Computed values

DFT (PBEsol) gives Nb3RuN4 [P3m1, No. 156] a volume of 10.5 Å³ per atom. PET-MAD-S 1.6 (machine-learned potential) predicts that Pt6GeSi2 [P31m] (at 6 GPa) has a volume of 14.6 Å³ per atom.